DFT results

| Compound | Space group | Case | Theory | Remark | Result |
|---|---|---|---|---|---|
| gaseous V(NMe2)4⁻ | - | triplet, anion of: tetrakis(dimethylamido)vanadium | ωB97M-V//ωB97X-D3(BJ) | the singlet is spin-contaminated, so the true gap is probably about twice this | singlet–triplet splitting ΔEST (singlet minus triplet, no ZPE) 0.37 eV |
| Mo(110) (clean surface) | - | reaction Mo(CO)6 → Mo(CO)5* + CO* at a full inhibitor layer of 1,3-dimethylimidazol-2-ylidene (bound by IMe → C5H7N2* + ½ H2; 2.6 per nm²), supercell area of 1.54 nm² | rev-vdW-DF2//r²SCAN+rVV10 | not checked against measurements; the inhibitors move aside, over an unknown barrier | ΔE_rxn (separated reactants → adsorbed products) -1.06 eV |
| AlHCl2 adsorbed on Al-terminated Al3Ta(110) | - | - | detailed balance with unit sticking on r²SCAN+rVV10//rev-vdW-DF2 | the same calculation in rev-vdW-DF2 missed its lab check on binding energies | log10 of the desorption rate constant in s⁻¹ at 200 °C -7.6; log10 of the desorption rate constant in s⁻¹ at 300 °C -3.3; log10 of the desorption rate constant in s⁻¹ at 400 °C -0.4 |
| rutile TiO2 with 4 Sc for Ti and 4 Sb for Ti in 8 formula units | - | lowest arrangement found, stress-free, space group Cmmm, the ideal rutile cell's axes a ≤ b | PBEsol on r²SCAN+rVV10 geometries | not checked against measurements | average BEC of O along a -2.17 e; bb component of the Born effective charge tensor averaged over O sites -2.17 e; mean Z*cc(O) -2.51 e |
| amorphous Al2O3 with 7.2 OH per nm² | - | reaction O-H* + MoCl5 → O-MoCl4* + HCl at a full inhibitor layer of butyltrihydroxysilane (bound by Si(nBu)(OH)3 + OH* → SiC4H11O3* + H2O; 3.6 per nm²), less one molecule per cell,, 1.11 nm² cell | optB88-vdW//r²SCAN+rVV10 | not checked against measurements; a product has no bond to the surface, and might desorb; one patch of a glass that a learned potential made; the reference layer relaxed to a lower form; the slab has a lower form | ΔE_rxn (separated reactants → adsorbed products) -1.68 eV |
| anatase TiO2 | I41/amd | La on Ti's site | r²SCAN with HSE06 band edges | such peaks were too low in GaN; this method missed its lab check on levels | peak emission energy Eem for electron capture at charge 0 (if radiative) 1.23 eV |
| aqueous cleavage of the Si-Si bond of Si(NH2)3-SiH3 (a cluster model of silicon-rich nitride) by HF | - | 3 additional explicit water molecules, 1 M etchant, associative mechanism | ωB97M-V/C-PCM//B3LYP-D4 | this method missed its lab check | G_rel of the 3rd intermediate (adduct, T = 25 °C, zero at isolated reactants) -48.2 kJ/mol; Gibbs free energy of TS4 (Si–F bond formation) relative to the separated reactants at 25 °C -8.0 kJ/mol; Gibbs free energy of the fourth intermediate (adduct) relative to the separated reactants at 25 °C -44.3 kJ/mol; Gibbs energy of the fifth transition state relative to the separated reactants (Si-Si breaks, 25 °C) -9.1 kJ/mol; Gibbs energy of the fifth intermediate relative to the separated reactants (with the bond broken and a new group on the center, 25 °C) -56.6 kJ/mol; Gibbs energy of the sixth transition state relative to the separated reactants (H transfer, 25 °C) -49.8 kJ/mol |
| substitutional defect Te_Se in an unsupported 1T-SnSe₂ sheet one monolayer thick | - | - | hybrid DFT (HSE06) | a lower bound, as the guest's own compounds aren't counted; not checked against measurements | formation enthalpy of the neutral defect in the Sn-rich limit, with the Te chemical potential set by solid Te -0.09 eV; formation enthalpy of the neutral defect in the Se-rich limit, with the Te chemical potential set by solid Te 0.52 eV |
| gas-phase reaction MgI2 + NH3 → MgI(NH2) + HI | - | - | ωB97M-V//PBE0-D3(BJ) | not checked against measurements | reaction enthalpy at 298 K 133.7 kJ/mol; ΔG_rxn at 298 K and 1 bar 129 kJ/mol; ΔG_rxn at 500 K and 1 bar 124 kJ/mol; ΔG_rxn at 700 K and 1 bar 119 kJ/mol |
| aqueous dissociation ([Fe(NH₃)(H₂O)₅]^2+ = [Fe(NH₃)(OH)(H₂O)₃]^+ + H₂O + H^+) | - | - | PBE0-D3(BJ)/SMD//B3LYP-D4 with no outer waters and a literature proton hydration energy | the same calculation in ωB97M-V/SMD missed its lab check; the method's mean absolute error on like measurements is 4.1 log units | negative base-10 logarithm of the acid dissociation constant at 25 °C 9.3 |
| 3C-SiC | F-43m | Na on C's site, charge +3, Na relaxed off the site | DFT (r2SCAN) | - | d(Na–C) for the nearest C atom among the neighbours of Na and of its original site 2.31 Å; d(Na–Si) for the nearest Si atom among the neighbours of Na and of its original site 2.33 Å; d(Na–Si) for the 2nd–3rd closest Si neighboring Na or its starting site 2.35 Å; d(Na–C) for the 2nd–3rd closest C neighboring Na or its starting site 2.36 Å; interatomic distance between Na and the 4th nearest of the silicon atoms neighboring it or its starting position 2.92 Å |
| clean Si(001)-2×1 | - | band of the wag of SiH2 bonded to two Si (mixed with the twist of SiH2 bonded to two Si; one mode per cell) at the reacting site after the step Si2H6(g) → Si2H5* + H* (at the two atoms of one dimer (bare Si and bare Si)), 2.4 nm² cell | r²SCAN+rVV10 | not checked against measurements; this method's intensities are noisy on Si and Ge, and weak ones by twofold or more; the product may have lower forms | per-cell infrared absorption intensity for light polarized normal to the surface 1.6 km/mol |
| aqueous [Ru(C₃H₄N₂)(OH)(H₂O)₄]²⁺ ion | - | octahedral, doublet, ligand bound by 1 ring N, protonated at ring N; ligand, in any protonation state: pyrazole | ωB97M-V/SMD//B3LYP-D4 with no outer waters | - | E_HOMO -9.442 eV; lowest unoccupied MO energy (orbital may be spatially diffuse) -0.953 eV; solvation energy from a continuum solvent model -903.3 kJ/mol; molecular dipole moment referenced to the center of mass 10.17 D |
| SiH3(NMe2) adsorbed on bare CoSi2(111), ending in a Si-Co-Si trilayer | - | coverage 0.91 per nm², intact | rev-vdW-DF2 | not checked against measurements; at best metastable, as a reacted form is lower in r2SCAN+rVV10 | adsorption energy, negative when adsorption is favourable -1.02 eV |
| amorphous HfO2 with 6.7 OH per nm² | - | reaction O-H* + HfCp2Me2 → O-Hf(C5H5)Me2* + CpH (HfCp2Me2 = bis(cyclopentadienyl)dimethylhafnium) at a full inhibitor layer of butanethiol (bound by BuSH + OH* → C4H9S* + H2O; 3.3 per nm²), less one molecule per cell,, 1.19 nm² cell, gas at 10 Pa | transition-state theory on ωB97M-V//r²SCAN+rVV10 | not checked against measurements; one patch of a glass that a learned potential made; with estimated vibrations | log10 of the net turnover frequency in s⁻¹ at 150 °C, neglecting competing reactions -7.3; log10 of the net turnover frequency in s⁻¹ at 250 °C, neglecting competing reactions -6.4; log10 of the net turnover frequency in s⁻¹ at 350 °C, neglecting competing reactions -5.8 |
| Mo at the Σ9 (114)[1-10] symmetric tilt grain boundary in bcc W | - | substituting on the most compressed W site, one solute atom per 0.85 nm² | DFT (r2SCAN) | this method missed its lab check | energy of the segregated solute minus that of the solute on a substitutional site in bulk W -0.03 eV |
| the gas-phase dissociative ionization e⁻ + MoOClBr → MoOBr + Cl⁺ + 2 e⁻ | - | - | ωB97M-V//ωB97X-D3(BJ) | not checked against measurements | thermochemical onset at 0 K 17.40 eV |
| the gas-phase dissociative electron attachment e⁻ + Mo(NtBu)2(NMe2)2 → Mo(NtBu)2(NMe2) + NMe2⁻ | - | - | B2GP-PLYP-D3(BJ)//ωB97X-D3(BJ) | not checked against measurements | thermochemical onset at 0 K 2.99 eV |
| Li–Tl pair (neutral atoms, isolated) | - | most stable electronic state found, E = 0 for the dissociated atoms | scalar-relativistic ωB97M-V | not checked against measurements; lacks spin-orbit coupling, which matters here | interaction energy at a separation of 2.2 Å -0.081 eV; interaction energy at a separation of 2.4 Å -0.540 eV |
| clean NiAl(110) | - | reaction Hf(NMe2)4 → C8H23HfN4* + H* (by C-H scission; Hf(NMe2)4 = tetrakis(dimethylamido)hafnium) at a full inhibitor layer of aniline (bound by aniline → C6H6N* + ½ H2; 4.3 per nm²), less one molecule per cell,, supercell area of 0.92 nm² | rev-vdW-DF2//r²SCAN+rVV10 | not checked against measurements; crowded by its periodic images | Ea from the adsorbed state 1.53 eV |
| α-cristobalite SiO₂(101) surface with 4.9 single silanol groups per nm² | - | band of the umbrella of CH3 bonded to N (mixed with the antisymmetric deformation of CH3 bonded to Si; 2 modes per cell) at the reacting site after the step O-H* + SiMe2(NMe2)2 → O-SiMe2(NMe2)* + HNMe2, simulation cell of 1.6 nm² | r²SCAN+rVV10 | such values missed their lab check in r2SCAN+rVV10; the product may have lower forms | harmonic vibrational frequency of the band's lowest mode 1432 cm-1; ω_harm (highest mode of the band) 1462 cm-1 |
| the reaction SiCl3OC(CH3)(CHC(CH3)(O))* → SiCl2OC(CH3)(CHC(CH3)(O))* + Cl* on Ni/Si-terminated NiSi(111) | - | - | harmonic transition-state theory on RPBE//rev-vdW-DF2 | the saddle is mainly another motion than the bond's breaking | reactive sticking coefficient at 300 °C (log10) -13.9 |
| amorphous In-Ga oxide (In:Ga = 1:1) | - | O atom (bonded to 3 In and 1 Ga; 3.32 Å from the defect) at an O vacancy (charge 0; the missing O was bonded to 1 In and 2 Ga; nearest metals Ga at 1.7 Å, Ga at 1.7 Å, In at 2.5 Å, In at 2.9 Å and Ga at 3.2 Å) | LAK on r²SCAN geometries | such values missed their lab check; a learned potential made the glass | ¹⁷O quadrupolar coupling constant C_Q -2.66 MHz |
| K–Zn pair (neutral atoms, isolated) | - | most stable electronic state found, E = 0 for the dissociated atoms | scalar-relativistic MP2 | not checked against measurements | interaction energy at a separation of 0.2 Å 10646.8 eV; interaction energy at a separation of 0.25 Å 6534.0 eV; interaction energy at a separation of 0.3 Å 4203.7 eV; interaction energy at a separation of 0.35 Å 2844.8 eV; interaction energy at a separation of 0.4 Å 2018.0 eV; interaction energy at a separation of 0.45 Å 1482.5 eV |